Simulation summary

compound; case; functional; remark; average F–Al ICOHP of added F bonded to 1 Al [eV]; ICOBI-derived mean bond order of F–Al bonds formed by added F having 1 Al in the first coordination shell
a rearranged form of fluorinated α-Al2O3(1-102), with terminal F and bridging F, after replacing 1.6 O per nm² by 2 F each; 1.22 nm² cell; r2SCAN+rVV10; "a rebuilt layer, which a real surface needn't reach; from a provisional projection"; -7.69; 0.67
AlN (0001) face bearing H2O on one in four first-layer Al atoms and OH on all the others, once it has adsorbed 1.0 HF/nm²; cell area 1.00 nm²; r2SCAN+rVV10; "a rebuilt layer, which a real surface needn't reach; from a provisional projection; the polar slab has an unscreened field; the starting surface has a lower form"; -7.39; 0.61